At the HSE06 on r2SCAN geometries level, an O atom (bonded to 1 In, 1 Ga and 2 Zn at 1.88 to 2.26 Å) in amorphous InGaZnO4 of low density (5.53 g/cm³) (defect-free, quenched sample 4) (remark: such values missed their lab check; a learned potential made the glass) shows a ¹⁷O QCC (C_Q) of 3.30 MHz.